AlMg (space group R-3m); r²SCAN; electronic density of states near the Fermi level (within about 0.2 eV) 0.399 states/eV per atom; average electron speed at the Fermi level 12.50 10⁵ m/s
SeS (space group P2), neutral S vacancy (next to 2 Se), 24-atom cell, Se-rich; TPSS (remark: doubtful: it includes the strain energy of another functional's geometry); E_f 0.94 eV